DFT results

Crystal, Symmetry, System, Functional, Density of states within about 0.2 eV of the Fermi energy [states/eV per atom]
Sn2GeSi, "Pmm2, no. 25", at a pressure of 2 GPa, optB88-vdW, 0.058
WC2, "R-3m, no. 166", -, BEEF-vdW, 0.237